* triclinic Na₂VMoO₆ (P1), transition: Néel: r²SCAN+U fit to orders MFA antiferromagnetic transition temperature T_N by energy-mapping analysis 185 K, Curie-Weiss temperature from energy mapping -182 K, spin-wave bandwidth (total-energy mapping method) 98 meV, magnon velocity from energy mapping 57.6 km/s
* Ni3MoO6 (R3), transition: Néel: r²SCAN+U fit to orders MFA antiferromagnetic transition temperature T_N by energy-mapping analysis 59 K, Curie-Weiss temperature from energy mapping -10 K, spin-wave bandwidth (total-energy mapping method) 26 meV, magnon velocity from energy mapping 3.8 km/s